1. hydroxylated α-Al2O3(0001), with 15.3 bridging OH per nm², C atom (in a molecule with no bond to the surface; bonded to H and 2 N; C-N 1.33 to 1.34 Å) of intact adsorbed 1,2,4-triazole, coverage 0.73 per nm²: PBEsol ΔSCF on r2SCAN+rVV10 geometries BE(C 1s) relative to E_vac of the surface prior to adsorption (single-line experimental calibration) 291.25 eV
2. bare Mo(110), C atom (bonded to 3 H, and to 3 Mo of the surface) of intact adsorbed CH3, coverage 0.89 per nm²: RPBE ΔSCF on r2SCAN+rVV10 geometries EB(C 1s) (EF = 0, calibrated to one experimental line) 284.25 eV
3. pristine tungsten (110) substrate, C atom (in C6H14N; bonded to 3 H and C; one of 4 alike) of the adsorbed product of the step SiH3(NiPr2) → SiH3* + NiPr2*, coverage = 0.88/nm2: r2SCAN ΔSCF on r2SCAN+rVV10 geometries (remark: its lab check passed, but had no case like this; the product may have lower forms) EB(C 1s) (EF = 0, calibrated to one experimental line) 284.55 eV
4. hydroxylated monoclinic ZrO2(-111), with 4.5 bridging OH per nm², C atom (bonded to 2 C and F) of intact adsorbed hexafluorobutadiene, coverage 0.75 per nm²: HSE06 ΔSCF on r2SCAN+rVV10 geometries (remark: its lab check passed, but had no case like this) BE(C 1s) relative to E_vac of the surface prior to adsorption (single-line experimental calibration) 291.96 eV
5. pristine cobalt (0001) substrate, C atom (in C2H5; bonded to 2 H and C, and to 3 Co of the surface) of the adsorbed product of the step ZnEt2 → ZnEt* + Et*, coverage = 1.19/nm2: r2SCAN ΔSCF on r2SCAN+rVV10 geometries (remark: its lab check passed, but had no case like this; the product may have lower forms) EB(C 1s) (EF = 0, calibrated to one experimental line) 284.04 eV
6. bare (010) β-Ga2O3, C atom (in C3H9Si; bonded to 3 H and Si; one of 3 alike) of reacted SiHMe3 (split into C3H9Si (on O) and H (on Ga)), coverage = 0.73/nm2: HSE06 ΔSCF on r2SCAN+rVV10 geometries (remark: its lab check passed, but had no case like this; the surface is metastable, as it has a lower form; other products may be lower) BE(C 1s) relative to E_vac of the surface prior to adsorption (single-line experimental calibration) 289.79 eV
7. trimethylsilylated α-cristobalite SiO2(101) (2.4 OSiMe3/nm², 2.4 OH/nm²), surface C atom (bonded to 3 H, and to C of the adsorbate; 1.3 Å below the adsorbate-free surface's top heavy atom) beside reacted C2H2 (turned into C3H5 (with CH3 from the slab, on Si)), coverage = 0.61/nm2: r2SCAN ΔSCF on r2SCAN+rVV10 geometries (remark: its lab check passed, but had no case like this; one of several forms of this termination; other products may be lower) BE(C 1s) relative to E_vac of the surface prior to adsorption (single-line experimental calibration) 289.34 eV
8. pristine ruthenium (0001) substrate, C atom (bonded to 3 H and C; one of 4 alike) of intact adsorbed Hf(OEt)4, coverage = 0.63/nm2: r2SCAN ΔSCF on r2SCAN+rVV10 geometries (remark: its lab check passed, but had no case like this) EB(C 1s) (EF = 0, calibrated to one experimental line) 284.38 eV
9. clean m-HfO2(-111), C atom (in C4H10N; bonded to 2 H, N and C; one of 2 alike) of the adsorbed product of the step SiH2(NEt2)2 → SiH2(NEt2)* + NEt2*, coverage = 0.76/nm2: PBEsol ΔSCF on r2SCAN+rVV10 geometries (remark: its lab check passed, but had no case like this; the product may have lower forms) BE(C 1s) relative to E_vac of the surface prior to adsorption (single-line experimental calibration) 289.89 eV
10. hydroxylated hexagonal La2O3(0001) (10.0 OH/nm²), C atom (in C2H5Zn; bonded to 3 H and C) of the adsorbed product of the step O-H* + ZnEt2 → O-ZnEt* + C2H6, coverage = 0.83/nm2: PBEsol ΔSCF on r2SCAN+rVV10 geometries (remark: its lab check passed, but had no case like this; one of several forms of this termination; the surface is metastable, as it has a lower form; the product may have lower forms; a little less sure, as it converged slowly) BE(C 1s) relative to E_vac of the surface prior to adsorption (single-line experimental calibration) 288.68 eV
11. Si0.5Ge0.5(100), with OH on each dimer's Si and H on its Ge, on alternate sides of the row, C atom (in C5H2F6O2; bonded to 3 F and C; one of 2 alike) of reacted hexafluoroacetylacetone (enol) (inserted into a surface Ge-Si bond), coverage 0.82 per nm²: HSE06 ΔSCF on r2SCAN+rVV10 geometries (remark: its lab check passed, but had no case like this; one random arrangement of the alloy; other products may be lower; less sure, as electrons probably drifted into a level that the hole pulls down) BE(C 1s) relative to E_vac of the surface prior to adsorption (single-line experimental calibration) 296.89 eV
12. p(2×2)-O/Ir(111) (0.25 ML, fcc hollow), C atom (bonded to 3 H and Si) of intact adsorbed SiMeCl3, coverage = 0.98/nm2: PBEsol ΔSCF on r2SCAN+rVV10 geometries (remark: its lab check passed, but had no case like this; at best metastable, as a reacted form is lower) EB(C 1s) (EF = 0, calibrated to one experimental line) 284.35 eV
13. bare diamond(100) with an (2×1) reconstruction of symmetric dimers, surface C atom (bonded to 3 C, and to Hf of the adsorbate; 0.2 Å above the adsorbate-free surface's top heavy atom) beside intact adsorbed HfCl4, coverage = 0.99/nm2: r2SCAN ΔSCF on r2SCAN+rVV10 geometries (remark: its lab check passed, but had no case like this; a lower magnetic state wasn't used) BE(C 1s) relative to E_vac of the surface prior to adsorption (single-line experimental calibration) 289.47 eV, C 1s core-level shift with respect to the substrate line -1.48 eV, C 1s initial-state shift vs. the substrate line -1.24 eV, relaxation contribution to the C 1s chemical shift with respect to the substrate peak -0.24 eV
14. pristine aluminum (111) substrate, C atom (bonded to 3 H and N; C-N 1.45 Å; one of 4 alike) of intact adsorbed Sn(NMe2)4, coverage = 0.91/nm2: r2SCAN ΔSCF on r2SCAN+rVV10 geometries (remark: its lab check passed, but had no case like this; partly dissociated, with a bond stretched by over 18%; at best metastable, as a reacted form is lower; the hole is probably overscreened in this small cell; a charge-transfer final state, so the main line may lie higher) EB(C 1s) (EF = 0, calibrated to one experimental line) 285.71 eV
15. bare (0001) β-Si3N4, C atom (bonded to 2 H and C, and to Si of the surface) of intact adsorbed C2H4, coverage = 0.67/nm2: HSE06 ΔSCF on r2SCAN+rVV10 geometries (remark: its lab check passed, but had no case like this; the surface is metastable, as it has a lower form) BE(C 1s) relative to E_vac of the surface prior to adsorption (single-line experimental calibration) 289.41 eV
16. Si(100)-(2×1) with one OH and one H coadsorbed on each dimer in a non-alternating arrangement along the row, C atom (in C4H12NSi; bonded to 2 H, N and C; one of 2 alike) of the adsorbed product of the step O-H* + SiH2(NEt2)2 → O-SiH2(NEt2)* + HNEt2, coverage = 0.85/nm2: HSE06 ΔSCF on r2SCAN+rVV10 geometries (remark: its lab check passed, but had no case like this; the surface is metastable, as it has a lower form; the product may have lower forms) BE(C 1s) relative to E_vac of the surface prior to adsorption (single-line experimental calibration) 290.64 eV
17. pristine copper (111) substrate, C atom (bonded to 2 H and 2 C; one of 2 alike) of intact adsorbed 3-hexyne, coverage = 0.67/nm2: r2SCAN ΔSCF on r2SCAN+rVV10 geometries (remark: its lab check passed, but had no case like this) EB(C 1s) (EF = 0, calibrated to one experimental line) 284.61 eV
18. InGaZnO4 (amorphous, 6.9 surface OH per nm²), C atom (in C6H15O3Ti; bonded to H, O and 2 C; one of 2 alike) of the adsorbed product of the step O-Ti(OiPr)3* + H2O → O-Ti(OH)(OiPr)2* + iPrOH (earlier: Ti(OiPr)4 binds at O-H and loses OiPr as iPrOH), coverage = 0.86/nm2: r2SCAN ΔSCF on r2SCAN+rVV10 geometries (remark: its lab check passed, but had no case like this; one small patch, and a learned potential made the glass; the surface is metastable, as it has a lower form; the product may have lower forms) BE(C 1s) relative to E_vac of the surface prior to adsorption (single-line experimental calibration) 291.39 eV
19. clean anatase-TiO2(101) slab, C atom (bonded to H and 2 C; one of 6 alike) of intact adsorbed MgCp2, coverage = 0.86/nm2: HSE06 ΔSCF on r2SCAN+rVV10 geometries (remark: its lab check passed, but had no case like this; partly dissociated, with a bond stretched by over 18%) BE(C 1s) relative to E_vac of the surface prior to adsorption (single-line experimental calibration) 288.83 eV
20. 4H-SiC slab with a bare (11-20) face, C atom (bonded to H and 2 C, and to C of the surface) of intact adsorbed aniline, coverage = 0.93/nm2: PBEsol ΔSCF on r2SCAN+rVV10 geometries BE(C 1s) relative to E_vac of the surface prior to adsorption (single-line experimental calibration) 290.82 eV, C 1s core-level shift with respect to the substrate line 2.72 eV
21. bare wurtzite ZnO(10-10), C atom (in C2H6N; bonded to 3 H and N; one of 2 alike) of the adsorbed product of the step SiH(NMe2)3 → SiH(NMe2)2* + NMe2*, coverage 0.75 per nm²: HSE06 ΔSCF on r2SCAN+rVV10 geometries (remark: its lab check passed, but had no case like this; the product may have lower forms) BE(C 1s) relative to E_vac of the surface prior to adsorption (single-line experimental calibration) 290.14 eV
22. In2O3(111) (bixbyite, hydroxylated, bridging OH: 3.4 nm⁻²), C atom (in C2H6In; bonded to 3 H and In; C-In 2.14 Å) of the adsorbed product of the step O-H* + InMe3 → O-InMe2* + CH4, coverage = 0.56/nm2: r2SCAN ΔSCF on r2SCAN+rVV10 geometries (remark: its lab check passed, but had no case like this; the product may have lower forms) BE(C 1s) relative to E_vac of the surface prior to adsorption (single-line experimental calibration) 287.89 eV
23. clean In0.5Ga0.5As(110) surface, C atom (bonded to 3 H and Si; one of 2 alike) of intact adsorbed SiMe2(NMe2)2, coverage = 0.69/nm2: PBEsol ΔSCF on r2SCAN+rVV10 geometries (remark: its lab check passed, but had no case like this; the alloy is an ordered stand-in) BE(C 1s) relative to E_vac of the surface prior to adsorption (single-line experimental calibration) 289.44 eV
24. bare TiN(100), C atom (in CH3; bonded to 3 H, and to Ti of the surface) of the adsorbed product of the step AlMe3 → AlMe2* + Me*, coverage 0.86 per nm²: r2SCAN ΔSCF on r2SCAN+rVV10 geometries (remark: its lab check passed, but had no case like this; the program warned about the relaxation's electronic state; the product may have lower forms) EB(C 1s) (EF = 0, calibrated to one experimental line) 283.07 eV
25. bare, unpassivated NiSi(010) (space group No. 62, Pnma setting, b shortest), C atom (bonded to 2 H, N and C; one of 4 alike) of intact adsorbed Hf(NEtMe)4, coverage = 0.44/nm2: RPBE ΔSCF on r2SCAN+rVV10 geometries (remark: its lab check passed, but had no case like this; the thin slab distorts; the surface is metastable, as it has a lower form; the hole is probably overscreened in this small cell; a charge-transfer final state, so the main line may lie higher) EB(C 1s) (EF = 0, calibrated to one experimental line) 286.39 eV
26. pristine tantalum (110) substrate, C atom (in C3H9Si; bonded to 3 H and Si, and to Ta of the surface; one of 2 alike) of reacted SiHMe3 (split into C3H9Si (on Ta) and H (on Ta)), coverage = 0.81/nm2: RPBE ΔSCF on r2SCAN+rVV10 geometries (remark: its lab check passed, but had no case like this; other products may be lower) EB(C 1s) (EF = 0, calibrated to one experimental line) 283.94 eV
27. bare RuAl(110), C atom (bonded to H and 2 C, and to Al and Ru of the surface; one of 2 alike) of intact adsorbed RuCp2, coverage 1.00 per nm²: RPBE ΔSCF on r2SCAN+rVV10 geometries (remark: its lab check passed, but had no case like this; partly dissociated, with a bond stretched by over 18%; at best metastable, as a reacted form is lower) EB(C 1s) (EF = 0, calibrated to one experimental line) 284.43 eV
28. p(2×2)-O/Pt(111) (0.25 ML, fcc hollow), C atom (in C9H9O3Ru; bonded to 2 H, C and Ru; C-C 1.44 Å, C-Ru 2.21 Å) of the adsorbed product of the step Ru(dmbd)(CO)3 → C9H9O3Ru* + H* (Ru(dmbd)(CO)3 dissociates at a C-H bond of one of the diene's methyls; dmbd = 2,3-dimethylbutadiene), coverage = 0.94/nm2: RPBE ΔSCF on r2SCAN+rVV10 geometries (remark: its lab check passed, but had no case like this; the program warned about the relaxation's electronic state; the product may have lower forms) EB(C 1s) (EF = 0, calibrated to one experimental line) 283.25 eV
29. monoclinic HfO2(001) between Ti3AlC(001) electrodes, C atom (bonded to 6 Ti at 2.02 to 2.15 Å; 3.0 Å from the defect's centre; 2.1 Å into the electrode from the electrode's other outer plane) at interstitial F (4.1 Å into the electrode from the electrode's outer plane) in a stack: r2SCAN ΔSCF (remark: atoms' shifts narrowly missed their lab check; one small model of the interface; the stack's own moments are left out) C 1s core-electron binding energy (CEBE) from the Fermi level, with one-line calibration to experiment 282.04 eV, C 1s CLS vs. the average BE in the defect-free electrode interior 0.06 eV
30. pristine palladium (111) substrate, C atom (in C2H5; bonded to 2 H and C, and to Pd of the surface) of the adsorbed product of the step ZnEt2 → ZnEt* + Et*, coverage = 0.95/nm2: PBEsol ΔSCF on r2SCAN+rVV10 geometries (remark: its lab check passed, but had no case like this; the product may have lower forms) EB(C 1s) (EF = 0, calibrated to one experimental line) 283.22 eV
31. TaN(100) (cubic, clean, distorted), C atom (bonded to O and W, and to 2 Ta of the surface; one of 2 alike) of intact adsorbed W(CO)6, coverage = 0.65/nm2: RPBE ΔSCF on r2SCAN+rVV10 geometries (remark: its lab check passed, but had no case like this; the thin slab distorts; the surface is metastable, as it has a lower form; a lower magnetic state wasn't used; the slab is probably too thin, so it may be 0.4 eV off) EB(C 1s) (EF = 0, calibrated to one experimental line) 284.45 eV
32. clean Ge(100)-p(2×2) with buckled dimers, C atom (bonded to H, 2 C and Pt) of intact adsorbed Pt(MeCp)Me3, coverage = 0.78/nm2: PBEsol ΔSCF on r2SCAN+rVV10 geometries (remark: its lab check passed, but had no case like this; partly dissociated, with a bond stretched by over 18%; at best metastable, as a reacted form is lower; less sure, as electrons probably drifted into a level that the hole pulls down) BE(C 1s) relative to E_vac of the surface prior to adsorption (single-line experimental calibration) 289.15 eV